Compound  Space group  Case  Theory  Remark  Result
(100) Nb2Au surface  P4/nmm  film thickness 6.7 Å  r²SCAN  -  mean distance to the nearest neighbour 2.702 Å; distance between the film's outermost nuclei 5.119 Å; shortest distance between two atoms 2.615 Å
Sc3Ir2Ni  P-3m1  -  HSE12  -  density of states within about 0.4 eV of the Fermi level 0.354 states/eV per atom
Rh7Ga  Fm-3m  tin-for-gallium substitution (SnGa), 1 of 4 replaced  HSE  -  substitution energy 0.28 eV
AlNbCN  P3m1  -  GGA-PBEsol  -  density of states within about 0.4 eV of the Fermi level 0.182 states/eV per atom
ZrPt2S2Se4  Cm  freestanding sheet, 2-layer-thick film  HSE06+D3  -  calculated band gap 1.43 eV
MgW4Ir5  P4/mmm  -  PET-OMAD-S (machine-learned potential)  -  elastic constant C44 172.9 GPa; Poisson's ratio (Hill average) 0.264; longitudinal speed of sound in a polycrystal 4.872 km/s; transverse speed of sound in a polycrystal 2.759 km/s; elastic Debye temperature 372.1 K
PtNi2Cu3  P-6m2  -  GGA-PBEsol  -  volume 11.9 Å³ per atom
Ca2ZnGa6  C2/m  -  r²SCAN  -  lattice constant a 10.25 Å; lattice constant b 5.902 Å; lattice constant c 6.097 Å
CoCu3Sn6  P21/c  -  r²SCAN  -  lattice constant a 6.846 Å; lattice constant b 6.322 Å; lattice constant c 11.15 Å; density 8.022 g/cm³; mean distance to the nearest neighbour 2.577 Å; β of the conventional cell 124.4 °
Co3PdNi  Cmcm  (001) surface, 6.0 Å film  GGA-PBEsol  -  density of states within about 0.2 eV of the Fermi level 1.185 states/eV per atom; spin polarisation near the Fermi level -71.20 %; largest spin moment on one atom 1.887 μB
(010) Sc2Pt4AlGe surface  Amm2  film thickness 5.3 Å  r²SCAN  -  work function 4.12 eV
(110) ScInMnSe3 surface  Cmcm  film thickness 3.7 Å  GGA-PBEsol  not the ground state  surface energy 0.62 J/m²
NbPtAu  Cmcm  -  GGA-PBEsol  without LO-TO splitting  top optical phonon 215 cm⁻¹
(11-20) BaGeOsO6 surface  P312  film thickness 7.7 Å  GGA-PBEsol  -  ionization potential 5.59 eV
Sr4PbS5  I4/mmm  (100) surface, 6.3 Å film  HSE  -  surface energy 0.89 J/m²
MoNCl3  P-1  freestanding sheet, 2-layer-thick film  HSE  -  calculated band gap 2.76 eV